* SrBe2PAs in I4mm: TM electron effective mass 0.61 m₀
* Al3Ga2NPAs3 in Cm, no. 8: HSE06 electron effective mass 0.15 m₀
* Ca2FeO3 in Immm: r2SCAN+rVV10 (remark: not the ground state) electron effective mass 1.31 m₀
* ordered Mg0.25Cd0.25Hg0.5S in Pm, no. 6: optB88-vdW electron effective mass 0.10 m₀
* MgPb2Se3 in P-3m1, no. 164: r2SCAN electron effective mass 0.25 m₀
* ordered Sc0.25Ga0.5Al0.25N in P3m1, no. 156: SCAN electron effective mass 0.24 m₀
* NaAg3ZrSe4 in P-43m, no. 215: PBEsol electron effective mass 0.25 m₀
* AsBi3P2 in Cm: r2SCAN+D3(BJ)-ATM electron effective mass 0.21 m₀